Simulation summary

a mean-field microkinetic model on RPBE//rev-vdW-DF2 (worse than guessing on published processes) run on thermal ALD of TaN on N-terminated ε-TaN(10-11) from TaBr5, then NH3, then H2, doses: 10 Pa for 2 s then 100 Pa for 10 s then 100 Pa for 10 s, with 5 s purges (remark: this model missed its lab check; the model lacks some of a nitride's states, so a lack of growth may be false; etching; that may be false, as this functional puts deposition too far uphill; the amount may depend on the film's assumed reach) finished: net N growth per cycle (400 °C) = -0.91 atoms/nm², net Ta growth per cycle (400 °C) = -0.91 atoms/nm²